DFT results

GGA-PBEsol gives a substitutional Nb impurity at the In site (Nb_In) in roquesite (CuInS2) (substituted fraction x = 1/8) a net μ_spin per cell of 1.921 μB and a largest on-site spin moment of 1.013 μB.

GGA-PBEsol gives a neutral vacant Ir site (Vac_Ir) in SrMg2Ir4Si4 (strontium magnesium iridium silicide) (I-42m) (33 atoms per supercell) a mean radial displacement of the defect's first coordination shell (positive outward) of 0.117 Å and a greatest distance moved by any host atom of 0.415 Å.

r²SCAN gives a neutral Sn-on-In antisite in Ni3InSnSe2 (R-3m) (28-atom cell) a near-Fermi-level density of states (DOS, window half-width ≈ 0.4 eV) of 0.507 states/eV per atom.

r²SCAN gives the (001) surface of BaHfSe3 (Cmcm) (10.4 Å film) a surface formation energy of 0.4 J/m^2.

HSE12 gives a sheet of Hf2STe3 (C2/m) (2 layers) (remark: doubtful) a conduction band minimum below the vacuum level of 4.7 eV.

optPBE-vdW gives intermetallic Li3LaAg4 (C2/m) a calculated bandgap energy of 0.0 eV.

r2SCAN+D3(BJ) gives a substitutional Ge impurity at the Bi site (Ge_Bi) (site 3 of 4) in BiBr (bismuth bromide) (P-1) (substituted fraction x = 1/16) a net μ_spin per cell of 1 μB and a largest on-site spin moment of 0.314 μB.

r²SCAN predicts that the (10-10) facet of intermetallic Sc2AuAl3 (P63/mmc) (4.6-Å-thick slab) has a nearest-neighbor distance averaged over all atoms of 2.756 Å, a slab thickness between the outermost nuclei of 3.574 Å and a smallest interatomic separation of 2.563 Å.

GGA-PBEsol predicts that the (100) surface of FeIr2Rh (I4/mmm) (7.6 Å film) has a WF of 5.2 eV.

MACE-MPA-0+D3(BJ) (machine-learned potential) gives a neutral vacant Cl site (Vac_Cl) in AlCl3 (aluminum chloride) (R-3) (aluminum-rich, 32 atoms/cell) a defect formation energy of 0.3 eV.

GAM predicts that a neutral Se vacancy (next to 3 Cd and 1 Zn) in MgCdZnSe3 (P3m1) (48-atom cell, from the pure elements) (remark: doubtful: it includes the strain energy of another functional's geometry) has a defect formation energy of 1.6 eV.

r2SCAN+D3(BJ) gives Sn substituting for Te (next to 1 Ti and 2 Zr) in ZrTiTe4 (P2/m) (1 in 16) an a of 6.598 Å, a lattice parameter b of 3.840 Å, a lattice parameter c of 6.681 Å, an avg. dopant–NN distance (3 neighbors) of 3.045 Å and a change in average atomic volume of -2.352 %.

LDA gives the (110) facet of intermetallic V3Al (P4/mmm) (10.8-Å-thick slab) a WF of 4.9 eV.

HISS+SOC predicts that intermetallic Ag4AlGa (Pmc21) has a calculated bandgap energy of 0.0 eV.

r2SCAN+SOC gives intermetallic ScTiAl6 (P4/mmm) a near-Fermi-level density of states (DOS, window half-width ≈ 0.4 eV) of 0.390 states/eV per atom.

GGA-PBEsol gives Mn8Ga3Ge (manganese gallium germanide) (Amm2) a net magnetization of 1.1 μB per atom.

PBEsol+DMFT predicts that V3MoN4 (vanadium molybdenum nitride) (P-6m2) has a largest screened d-shell local moment in the paramagnetic phase of 0.080 μB, a largest instantaneous d-electron local moment of 1.672 μB and a mass enhancement m*/m of 1.202.

PET-MAD-S 1.6 (machine-learned potential) gives a neutral Pt vacancy in BaPtSn3 (I4mm) (25-atom cell, from the pure elements) a defect formation energy of 2.2 eV.

HSE predicts that the (100) surface of V5Ru2 (C2/m) (13.9 Å film) has a WF of 4.0 eV.

GGA-PBEsol gives a substitutional Rh impurity at the Fe site (Rh_Fe) in L21 Co2FeSi (substituted fraction x = 1/8) an a of 5.565 Å, an avg. dopant–NN distance (8 neighbors) of 2.522 Å and a change in average atomic volume of 0.822 %.

GGA-PBEsol predicts that intermetallic Co3Cu2Al8 (Cmmm) has an E_f of -0.4 eV/atom.

optB88-vdW predicts that a substitutional Au impurity at the Zn site (Au_Zn) in intermetallic MgHfZn2 (Fm-3m) (substituted fraction x = 1/16) (remark: doubtful: it includes the strain energy of another functional's geometry) has a substitutional energy of -0.9 eV.

HSE gives a (0001) surface slab of Ru2IrO6 (ruthenium iridium oxide) (parent-cubic {111} orientation, thickness of about 8 Å, with replacement of the outermost oxygen by sulfur) a near-Fermi-level density of states (DOS, window half-width ≈ 0.2 eV) of 0.407 states/eV per atom.

r2SCAN+D3(BJ) predicts that a neutral vacant S site (Vac_S) (site 2 of 5) in Mo4S5SeTe2 (Pm) (24 atoms per supercell) has a mean radial displacement of the defect's first coordination shell (positive outward) of -0.018 Å and a greatest distance moved by any host atom of 0.053 Å.